Simulation summary

PtN₂O₂ (R-3m) | MACE-MPA-0+D3(BJ) (machine-learned potential) | elastic stiffness c44: 8.39 GPa | polycrystalline Poisson's ratio ν (Hill average): 0.267
PdCu₂Al intermetallic (F-43m) | HSE06 | elastic stiffness c44: 84.54 GPa | polycrystalline Poisson's ratio ν (Hill average): 0.403
Cu3AlS4 (I-42m) | MACE-MPA-0 (machine-learned potential) | elastic stiffness c44: 37.39 GPa | polycrystalline Poisson's ratio ν (Hill average): 0.352 | longitudinal wave velocity of the polycrystalline aggregate: 5.293 km s⁻¹ | transverse elastic wave velocity in the polycrystal: 2.529 km s⁻¹ | Debye temperature ΘD from the average sound velocity: 320.7 K
In2SbBi (I-42d) | r²SCAN | elastic stiffness c44: 25.91 GPa | polycrystalline Poisson's ratio ν (Hill average): 0.287 | longitudinal wave velocity of the polycrystalline aggregate: 3.225 km s⁻¹ | transverse elastic wave velocity in the polycrystal: 1.762 km s⁻¹ | Debye temperature ΘD from the average sound velocity: 175.7 K
In5P2As2Sb (I-4m2) | PBEsol | elastic stiffness c44: 34.22 GPa | polycrystalline Poisson's ratio ν (Hill average): 0.297 | empirical-model Hv: 3.975 GPa | longitudinal wave velocity of the polycrystalline aggregate: 4.135 km s⁻¹ | transverse elastic wave velocity in the polycrystal: 2.220 km s⁻¹ | Debye temperature ΘD from the average sound velocity: 242.4 K
RuRhPt2Al4 (P4mm) | PET-OMat-S (machine-learned potential) | elastic stiffness c44: 89.75 GPa | polycrystalline Poisson's ratio ν (Hill average): 0.315
calcium nickel gold nitride (Ca₂NiAuN) (P4/mmm) | PBEsol | elastic stiffness c44: 38.11 GPa | Drude ħω_p (rms average over x, y and z): 3.151 eV | ħω_p,ab: 2.561 eV | bare c-axis plasma frequency ωp,c: 4.083 eV | (ρλ)_avg over directions: 23.56 10⁻¹⁶ Ω m² | ρλ perpendicular to the c-axis: 36.86 10⁻¹⁶ Ω m²
titanium hafnium antimonide (TiHfSb) (I4/mmm) | PET-MAD-S 1.6 (machine-learned potential) | elastic stiffness c44: 31.97 GPa | polycrystalline Poisson's ratio ν (Hill average): 0.316 | longitudinal wave velocity of the polycrystalline aggregate: 4.000 km s⁻¹ | transverse elastic wave velocity in the polycrystal: 2.074 km s⁻¹ | Debye temperature ΘD from the average sound velocity: 251.1 K
hafnium niobium oxide (HfNbO₄) (I-4m2) | MACE-MPA-0 (machine-learned potential) | elastic stiffness c44: 30.54 GPa | polycrystalline Poisson's ratio ν (Hill average): 0.364 | longitudinal wave velocity of the polycrystalline aggregate: 5.358 km s⁻¹ | transverse elastic wave velocity in the polycrystal: 2.474 km s⁻¹ | Debye temperature ΘD from the average sound velocity: 346.1 K
NbVW (P4/nmm) | MACE-MPA-0 (machine-learned potential) | elastic stiffness c44: 23.23 GPa | polycrystalline Poisson's ratio ν (Hill average): 0.407 | longitudinal wave velocity of the polycrystalline aggregate: 5.120 km s⁻¹ | transverse elastic wave velocity in the polycrystal: 2.027 km s⁻¹ | Debye temperature ΘD from the average sound velocity: 271.4 K
gallium aluminum telluride (GaAlTe₂) (P-6m2) | PET-OMAD-S+D3(BJ) (machine-learned potential) | elastic stiffness c44: 10.63 GPa | polycrystalline Poisson's ratio ν (Hill average): 0.285
indium gallium aluminum phosphide (In₃Ga₂AlP₆) (P3m1) | PET-MAD-S 1.6 (machine-learned potential) | elastic stiffness c44: 31.42 GPa | polycrystalline Poisson's ratio ν (Hill average): 0.275 | empirical-model Hv: 5.769 GPa | longitudinal wave velocity of the polycrystalline aggregate: 5.416 km s⁻¹ | transverse elastic wave velocity in the polycrystal: 3.019 km s⁻¹ | Debye temperature ΘD from the average sound velocity: 351.9 K